We ran r²SCAN+rVV10 on Eu2PO3N (space group P-1, no. 2) and found that its computed minimum direct energy gap is 0.58 eV.
When AgAl2Cl7 (space group C2, no. 5) is calculated with HSE06, the computed minimum direct energy gap is 5.41 eV.
We ran PBE0 on Lu3BO6 (space group Cmc21, no. 36) and found that its computed minimum direct energy gap is 7.08 eV, its density ρ is 9.08 g/cc and its decomposition energy ΔEd (compound minus competing phases) is 77 meV per atom.
When Li2SnS3 (space group C2/m, no. 12) is calculated with HSE06, the computed minimum direct energy gap is 2.53 eV. In the lab, Li2SnS3 (monoclinic, C2/c) shows a band gap of 2.38 eV.
We ran PBEsol on CsBaPaO4 (space group I4mm, no. 107) and found that its computed minimum direct energy gap is 3.17 eV.
We ran r²SCAN+U+rVV10 on FeWCl6 (space group R3, no. 146) and found that its computed minimum direct energy gap is 1.37 eV.
When Y2CuCoO6 (space group R-3, no. 148) is calculated with r²SCAN+rVV10, the computed minimum direct energy gap is 0.73 eV.
We ran vdW-DF3-opt2 on RbNaO (space group R-3m) and found that its computed minimum direct energy gap is 0.99 eV.
When Sn3PS4Cl3 (space group R3, no. 146) is calculated with HSE06+D3, the computed minimum direct energy gap is 3.42 eV, the density ρ is 3.30 g/cc and the decomposition energy ΔEd (compound minus competing phases) is 101 meV per atom.
We ran r²SCAN+rVV10 on K2PtBi2 (space group Cmcm, no. 63) and found that its computed minimum direct energy gap is 0.05 eV.
We ran HSE06 on Mg4Sb2O9 (space group P-3c1, no. 165) and found that its computed minimum direct energy gap is 4.85 eV.
When FeW2N5 (space group C2221, no. 20) is calculated with r2SCAN, the computed minimum direct energy gap is 1.34 eV.
When NaCuTiSe3 (space group Cmcm, no. 63) is calculated with HSE06, the computed minimum direct energy gap is 0.22 eV and the density ρ is 4.97 g/cc.
We ran HSE06 on ordered Ge0.2Si0.8 (space group I41/a, no. 88) and found that its computed minimum direct energy gap is 1.86 eV.
When Ba2TiO3(TeO3) (space group R3m) is calculated with r²SCANh, the computed minimum direct energy gap is 3.79 eV, the density ρ is 6.01 g/cc and the decomposition energy ΔEd (compound minus competing phases) is 110 meV per atom.
We ran r²SCAN+U on Tl2Mn2O7 (space group Fd-3m) and found that its computed minimum direct energy gap is 1.02 eV.
We ran HSE06 on CsLaSe2 (space group R-3m, no. 166) and found that its computed minimum direct energy gap is 3.24 eV.
We ran PBE on Li2ZnH4 (space group Fd-3m, no. 227) and found that its computed minimum direct energy gap is 3.18 eV.
When TbLuCl6 (space group P-6, no. 174) is calculated with HSE06 (remark: 4f levels left out), the computed minimum direct energy gap is 5.26 eV.
When TlLuSe2 (space group P63/mmc, no. 194) is calculated with r2SCAN, the computed minimum direct energy gap is 2.41 eV.
We ran HSE06 on KInSn2 (space group I-42d, no. 122) and found that its computed minimum direct energy gap is 0.81 eV.
We ran HSE06 on RhSi3P3 (space group R3m, no. 160) and found that its computed minimum direct energy gap is 1.69 eV.
We ran HSEsol on RbAs (space group P212121, no. 19) and found that its computed minimum direct energy gap is 1.25 eV, its density ρ is 3.95 g/cc and its decomposition energy ΔEd (compound minus competing phases) is -38 meV per atom.
When KAgBr2 (space group Cmcm, no. 63) is calculated with HSEsol, the computed minimum direct energy gap is 3.23 eV, the density ρ is 4.07 g/cc and the decomposition energy ΔEd (compound minus competing phases) is 12 meV per atom.